First-principles data

Re3Mn in P6_3/mmc by r²SCAN -> formation energy 0.03 eV/atom
MgAgAl in Cmcm by r²SCAN -> density 4.89 g/cm³, energy above competing phases -11 meV/atom, cohesive energy 2.88 eV/atom, states at Fermi level 0.21 per eV per atom
KNbTe2 in P21/m by r2SCAN+rVV10 -> shear modulus 26 GPa, Young's modulus 65 GPa
AgP2 in P2_1/c by HSE06 -> computed least direct gap 1.35 eV
Li8ZrW6N12 in C2/m by HSE06 -> computed band gap 0.00 eV
Hf2TlC in P63/mmc by linear response in r2SCAN -> electron-phonon coupling λ in r2SCAN 0.17
alpha-B6O by r²SCAN -> density 2.62 g/cm³, energy above competing phases -40 meV/atom, cohesive energy 6.43 eV/atom; vs experiment: density 2.65 g/cm³ (B4C type, powder, calculated from cell for B12O2, X-ray density)
Pd5Au6Sb in P4/mmm, spin-orbit: if heavy by the Boltzmann equation for a metal (r2SCAN, scaled by Ziman's formula, with PBEsol's spin-orbit correction) -> phonon-limited resistivity at 77 K by Ziman's formula 3.13 μΩ cm